Computed values

We ran SevenNet-0 (machine-learned potential) on hexagonal Zr6NiTe2 in P-62m (+3.6% biaxial strain in the (0001) plane) and found that its E(ε) − E(0) is 22.95 meV atom⁻¹ and its average in-plane stress (σxx + σyy)/2 (tensile > 0) is 4.548 GPa.

We ran PET-OMAD-S (machine-learned potential) on orthorhombic Mg2ZnO3 in Immm (-2.4% biaxial strain in the (010) plane) and found that its E(ε) − E(0) is 11.60 meV atom⁻¹ and its average in-plane stress (σxx + σyy)/2 (tensile > 0) is -8.566 GPa.

We ran MACE-MPA-0 (machine-learned potential) on orthorhombic Ca3Mn2O7 in Cmcm (-2.4% biaxial strain in the (001) plane) and found that its E(ε) − E(0) is 12.06 meV atom⁻¹ and its average in-plane stress (σxx + σyy)/2 (tensile > 0) is -7.220 GPa.

We ran PET-OMat-S (machine-learned potential) on B8 FeO in P63/mmc (+4.5% uniaxial strain along [11-20]) (remark: doubtful: it relaxed to a cell whose proportions differ from the given one's by over 8%) and found that its E(ε) − E(0) is 5.681 meV atom⁻¹ and its uniaxial stress (+ tensile, − compressive) is 6.591 GPa.

We ran PBE on orthorhombic ordered Hf0.75Zr0.25O2 in Pmm2 (+1.6% biaxial strain in the (001) plane, other dimensions held) and found that its E(ε) − E(0) is 9.662 meV atom⁻¹ and its average in-plane stress (σxx + σyy)/2 (tensile > 0) is 8.702 GPa.

When BaHgPb in C2/m (+4.5% biaxial strain in the (001) plane) is calculated with SevenNet-0 (machine-learned potential), the E(ε) − E(0) is 14.37 meV atom⁻¹ and the average in-plane stress (σxx + σyy)/2 (tensile > 0) is 1.394 GPa.

When monoclinic Ti4V3N7 in C2/m (+2% uniaxial strain along [100]) is calculated with PET-OMAD-S (machine-learned potential), the E(ε) − E(0) is 3.333 meV atom⁻¹ and the uniaxial stress (+ tensile, − compressive) is 6.040 GPa.

When monoclinic Co3Ni2Si10 in C2/m (-4.5% biaxial strain in the (001) plane) is calculated with GFN1-xTB (tight binding), the E(ε) − E(0) is 27.54 meV atom⁻¹ and the average in-plane stress (σxx + σyy)/2 (tensile > 0) is -6.798 GPa.

We ran PBEsol on rock-salt germanium monoselenide (+3% biaxial strain in the (001) plane) and found that its E(ε) − E(0) is 20.70 meV atom⁻¹ and its average in-plane stress (σxx + σyy)/2 (tensile > 0) is 4.798 GPa.

When orthorhombic titanium orthosilicate in Cmmm (+0.8% biaxial strain in the (010) plane) is calculated with rigid-ion Morse (force field), the E(ε) − E(0) is 2.401 meV atom⁻¹ and the average in-plane stress (σxx + σyy)/2 (tensile > 0) is 5.056 GPa.

We ran MACE-MPA-0 (machine-learned potential) on tetragonal Ba2La2MnO6 in I4/mmm (-1% uniaxial strain along [110]) and found that its E(ε) − E(0) is 0.585 meV atom⁻¹ and its uniaxial stress (+ tensile, − compressive) is -1.065 GPa.

We ran GFN1-xTB (tight binding) on tetragonal ordered Sn0.25Ge0.625Si0.125 in I-42m (+1% biaxial strain in the (001) plane) and found that its E(ε) − E(0) is 1.336 meV atom⁻¹ and its average in-plane stress (σxx + σyy)/2 (tensile > 0) is 0.847 GPa.

When trigonal Sc2Ge2Te5 in P-3m1 (-0.5% uniaxial strain along [1-100]) is calculated with rev-vdW-DF2, the E(ε) − E(0) is 0.165 meV atom⁻¹ and the uniaxial stress (+ tensile, − compressive) is -0.330 GPa.

When Zr4CN3 in Cmmm (-0.75% biaxial strain in the (001) plane) is calculated with MACE-MPA-0 (machine-learned potential), the E(ε) − E(0) is 2.198 meV atom⁻¹ and the average in-plane stress (σxx + σyy)/2 (tensile > 0) is -3.825 GPa.

When rhombohedral PbSn in R-3m (-3% biaxial strain in the (10-10) plane) is calculated with MACE-MPA-0 (machine-learned potential), the E(ε) − E(0) is 8.357 meV atom⁻¹ and the average in-plane stress (σxx + σyy)/2 (tensile > 0) is -1.483 GPa.

When cubic Mn6AlGaC2 in Fm-3m (+1.6% uniaxial strain along [111]) is calculated with CHGNet 0.3.0 (machine-learned potential), the E(ε) − E(0) is 0.624 meV atom⁻¹ and the uniaxial stress (+ tensile, − compressive) is 1.119 GPa.